[optPBE-vdW] WMoRh2Co4 (Amm2), Fe substituting for Mo, 1 in 4: density of states within about 0.4 eV of the Fermi level = 0.896 states/eV per atom, spin polarisation near the Fermi level = 1.11 %, net spin moment of the cell = 11.93 μB, largest spin moment on one atom = 2.776 μB
[r²SCAN+rVV10] W5Al2C3 (No. 166), substitutional Re on the W site (Re_{W}) (site 3 of 3), substitution level 1/20 (remark: doubtful: the cells may differ in a second way, such as a distortion that only some of them made, so their differences needn't come from the stated change): density of states within about 0.4 eV of the Fermi level = 0.549 states/eV per atom
[r²SCAN+D3(BJ)] 4H-NbSe2 (No. 187), substitutional Si on the Se site (Si_{Se}) (site 4 of 4), doped with 12.5% silicon: density of states within about 0.4 eV of the Fermi level = 0.609 states/eV per atom
[HSE06] L10 AuCu (No. 123), substitutional Li on the Cu site (Li_{Cu}), substitution level 1/16: density of states within about 0.4 eV of the Fermi level = 0.238 states/eV per atom